DFT results

- low-cristobalite SiO2(101) carrying 4.9 single (Q³) SiOH groups per 100 Å², reaction O-H* + WCl6 → O-WCl5* + HCl (first ligand exchange), periodic cell with a 1.63 nm² cross section: RPBE//r²SCAN+rVV10 (remark: not checked against measurements) E(pre-reaction complex) − E(surface) − E(gas-phase reactant) 0.29 eV, reaction energy with reactants and products at infinite separation 0.18 eV, net energy change for adsorption plus surface reaction, starting from separated reactants and excluding product desorption 0.32 eV, E_des of the gas-phase product -0.15 eV